Calculated properties

According to DFT (LDA), Ge substituting for Al (site 1 of 3) in Ga3Al3P5Sb in Cm (1 in 9) (remark: doubtful: it includes the strain energy of another functional's geometry) has a substitution energy of 1.89 eV.

At the SG4 level, Ge$_{\mathrm{Sn}}$ in hexagonal Cu-Sn-Bi compound Cu$_{3}$Sn$_{2}$Bi in P6$_{3}$/mmc, no. 194 (1 in 12) (remark: doubtful: it includes the strain energy of another functional's geometry) shows a substitution energy of 0.44 eV.

At the DFT-HSE06 level, Rb substituting for Ba in Ruddlesden-Popper Ba2ZrO4 in I4/mmm (1 in 10) (remark: doubtful: it includes the strain energy of another functional's geometry) shows a substitution energy of 5.11 eV.

At the DFT-PBEsol level, Sr substituting for Ba in BaLa2O4 in Fd-3m (1 in 4) shows a substitution energy of 0.02 eV.